DFT results

orthorhombic PtSi by r2SCAN meta-GGA → density of states within about 0.2 eV of the Fermi level 0.229 states/eV per atom
LiAl$_3$, thin (100)-oriented layer, about 10 Å thick, with In for the outermost Al by DFT-LDA → density of states within about 0.2 eV of the Fermi level 0.370 states/eV per atom
Sn$_2$SiC(11-20) surface (R3m, rhombohedral), 5.8 Å film by GGA-PBE → density of states within about 0.2 eV of the Fermi level 0.496 states/eV per atom
Zr3Al (Pm-3m) by DFT-LDA → density of states within about 0.2 eV of the Fermi level 0.725 states/eV per atom, mean Fermi velocity 3.411 10⁵ m/s
rock-salt TiC (Fm-3m) by WC → density of states within about 0.2 eV of the Fermi level 0.153 states/eV per atom, mean Fermi velocity 5.577 10⁵ m/s
CoAgAl$_2$, thin (110)-oriented layer, about 8 Å thick (on the ordered crystal's own axes), with Sn for the outermost Al by GGA-PBE (remark: doubtful) → density of states within about 0.2 eV of the Fermi level 0.464 states/eV per atom
MgMnGe (P4/nmm), (100) surface, 3.9 Å film by RPBE → density of states within about 0.2 eV of the Fermi level 0.669 states/eV per atom, spin polarisation near the Fermi level 3.26 %, largest spin moment on one atom 3.254 μB
rocksalt ScBi(001) surface, 15.0 Å film by GGA-PBE → density of states within about 0.2 eV of the Fermi level 0.192 states/eV per atom